Calculated properties

compound & symmetry & case & method & remark & common logarithm of the equilibrium pair formation constant at 100 °C (pairs over the product of unbound solutes, each normalised per host atom, at infinite dilution) & common logarithm of the equilibrium pair formation constant at 400 °C (pairs over the product of unbound solutes, each normalised per host atom, at infinite dilution) \\
\hline
Cu & Fm-3m & interstitial N paired with Ag substituting for Cu, 108-atom host supercell & DFT (r2SCAN) & not checked against measurements; only an order of magnitude, with no vibrational entropy & 2.3 & 1.9 \\